First-principles data

crystal, space group, system, theory, input longitudinal modulus for the AMSET calculation [GPa]
Pb₂P₂Se₆, P2₁/c, "temperature: 900, bands: hse06, carriers: electrons, doping: 19", strained cells' stresses (r2SCAN+rVV10), 57